Computed values

DFT (PBE) gives a (11-20) slab of PbCdSSe (P3m1) (4.1 Å thick film) a surface energy of 0.21 J/m².

SevenNet-0+D3(BJ) (machine-learned potential) gives a (110) slab of orthorhombic tridymite (silicon dioxide) (C222<sub>1</sub>) (8.8 Å thick film) a surface energy of 1.55 J/m². In the lab, SiO2 (amorphous) shows a mean surface energy of 0.26 J/m² (siloxane (Si-O-Si) surface).

DFT-LDA predicts that a (010) slab of InAl<sub>3</sub>AsBi<sub>3</sub> (Cm) (11.1 Å thick film) (remark: doubtful: it includes the strain energy of another functional's geometry) has a surface energy of 0.50 J/m².

BLYP gives a (110) slab of BeSnP<sub>2</sub> (I-42d) (7.6 Å thick film) an ionization potential (IP) of 5.04 eV.

r2SCAN meta-GGA gives Zn substituting for Al (next to 2 As and 2 P) in Ga3Al3P5As (P1) (1 in 6) (remark: doubtful: it includes the strain energy of another functional's geometry) a ΔE<sub>sub</sub> of 1.43 eV.

DFT (PBE) gives a nanosheet of W<sub>3</sub>SeS<sub>5</sub> (remark: doubtful) an EA of 3.37 eV.

r2SCAN meta-GGA predicts that a (100) slab of Ag<sub>2</sub>PdSn (Pmmn) (7.0 Å thick film) has a calculated bandgap energy of 0.00 eV.

DFT (PBE) predicts that a neutral lithium interstitial in WMoSeTe<sub>3</sub> (P3m1) (cell size N<sub>atoms</sub> = 24) (remark: doubtful) has a cell spin magnetic moment of 0.000 μ_B and a largest local magnetic moment (spin contribution) of 0.000 μ_B.

HSE06 hybrid DFT gives Ge5Si (P3m1) a calculated bandgap energy of 0.81 eV.

DFT (PBEsol) predicts that Cu<sub>2</sub>O (dicopper oxide) (Pn-3m) has a lattice constant a of 4.226 Å, a calculated density of 6.298 g cm⁻³, an average distance from each atom to its closest neighbor of 1.830 Å and a separation of the closest pair of atoms of 1.830 Å. Experiment gives Cu2O (Pn-3m) a = 4.27 Å and a density of 6 g/cm³ (cubic).

r2SCAN meta-GGA predicts that TiMoS<sub>4</sub> (P-6m2) has a DOS near E<sub>F</sub> (about ±0.4 eV) of 0.166 states/eV per atom.

DFT (PBEsol) predicts that In substituting for Ge (next to 4 Ge) in Ge3Si (R3m) (1 in 21) has a lattice constant a of 3.982 Å, a lattice constant c of 19.66 Å, a mean distance between the dopant and its 4 nearest neighbours of 2.568 Å and a relative change in volume per atom of 1.483 %.

DFT (PBEsol) gives a (010) slab of TiPtSi (Pnma) (5.7 Å thick film) a surface energy of 2.52 J/m².

EAM (force field) gives PtAu<sub>2</sub>Cu<sub>9</sub> (P-3m1) a cell volume per atom of 12.6 Å3/atom.

PET-MAD-S 1.6 (machine-learned potential) predicts that a (11-20) slab of ZnGeN<sub>2</sub> (zinc germanium dinitride) (R3m) (9.7 Å thick film) has a surface energy of 1.35 J/m².

r²SCAN+D3(BJ) predicts that a (111) slab of fluorite-type lutetium dihydride (8.7 Å thick film) has an E<sub>vac</sub> − E<sub>F</sub> of 2.93 eV.